IrCoNi$_2$Si$_4$ (Pm) ((001) biaxial strain, ε$_∥$ = +2.4%, ε$_⊥$ = 0) was studied in SCAN, where its average DOS within approximately ±0.2 eV of the Fermi level equals 0.333 states/eV per atom.